Simulation summary

We ran SevenNet-0 (machine-learned potential) on ZrW2N3 (Immm) (remark: doubtful: it relaxed to a cell whose proportions differ from the given one's by over 8%) and found that its frequency of the highest optical mode at Γ in the computed cell is 589.5 1/cm.
When MgPbSSe (R3m) (at 4 GPa) is calculated with DFT-PBE, the volumetric change is -8.392 %.
We ran DFT-HSE06 on rutile GeO2 (P42/mnm) (+1.5% biaxial strain in the (001) plane) and found that its theoretical energy gap is 2.61 eV. When unstrained GeO2 (rutile, P42/mnm) is measured, the band gap is 4.6 eV.
When FeLi2Se3 (C2/m) is calculated with DFT-PBEsol, the average DOS within approximately ±0.4 eV of the Fermi level is 0.633 states/eV per atom, the spin polarization near the Fermi level is -57.91 % and the highest spin moment of any atom is 1.679 μ_B.
When GeTa4C4Sn (P3m1) is calculated with DFT-r2SCAN, the average DOS within approximately ±0.2 eV of the Fermi level is 0.262 states/eV per atom.
We ran DFT-PBE on calcium ruthenium trioxide (CaRuO3) (Pm-3m) (on the lattice of CaSnO3) and found that its magnetic moment per atom is 0.45 μB per atom.
When ordered Sn0.0625Si0.4375Ge0.5 (P-4m2) is calculated with GFN1-xTB (tight binding), the elastic-constant Debye temperature TD is 348.5 K.
When A15 Mo3Ge (Pm-3n) is calculated with SCAN, the average DOS within approximately ±0.2 eV of the Fermi level is 0.487 states/eV per atom.
We ran DFT-PBEsol on Au4Y3 (R-3) and found that its volume is 21.7 A^3/atom.
We ran DFT-PBEsol on Sn5Si3 (P3m1) and found that its enthalpy of formation is 0.17 eV atom⁻¹.
We ran PET-OMat-S (machine-learned potential) on Ti3SiO8 (C2/m) and found that its volume is 10.0 A^3/atom.
We ran DFT-r2SCAN on NiSiAs (F-43m) and found that its average DOS within approximately ±0.2 eV of the Fermi level is 0.528 states/eV per atom and its mean Fermi velocity ⟨vF⟩ is 6.260 10⁵ m/s.
When wurtzite gallium(III) arsenide (+4.5% shear strain between [11-20] and [1-100]) is calculated with MACE-MPA-0 (machine-learned potential), the strain energy per atom is 4.549 meV/atom and the shear stress σs is 1.362 GPa.
We ran DFT-PBEsol on Ca2SbCl (P3m1) and found that its volume is 33.1 A^3/atom.
When ordered HgSe0.25Te0.75 (P3m1) (on the lattice of Cd4SeTe3) is calculated with SevenNet-l3i5 (machine-learned potential) (remark: without LO-TO splitting), the ω_max(Γ) is 151 1/cm.
We ran DFT-r2SCAN on ordered SnS1.5Se0.5 (Imm2) (-0.75% biaxial strain in the (001) plane) and found that its theoretical smallest direct gap is 0.981 eV.
We ran DFT-PBE on RuTiSr2O6 (P4/mmm) (remark: doubtful: it includes the strain energy of another functional's geometry) and found that its enthalpy of formation is -2.46 eV atom⁻¹.
When ordered Ga0.5Al0.5P (R3m) is calculated with DFT (LDA), the volume is 19.9 A^3/atom.
When AuPd (Pm-3m) is calculated with DFT-PBEsol, the volume is 15.8 A^3/atom.
We ran DFT-PBEsol on Fe4Ni (Fmmm) and found that its largest Ni–ligand distance in the first coordination shell is 2.413 Å.
We ran AM05 on AlSc6YN8 (Pm) and found that its theoretical energy gap is 0.00 eV.
When barium iron tantalate (Ba2FeTaO6) (P4/mmm) is calculated with DFT-PBEsol, the highest spin moment of any atom is 3.480 μ_B.
When SnPbSeTe (P4/mmm) (+1.5% biaxial strain in the (001) plane) is calculated with DFT-PBE, the strain energy per atom is 4.611 meV/atom and the mean in-plane normal stress in the tension-positive convention is 1.591 GPa.
When CdSbS2Br (C2/m) (-3% uniaxial strain along [100]) is calculated with DFT-PBEsol, the theoretical energy gap is 1.51 eV.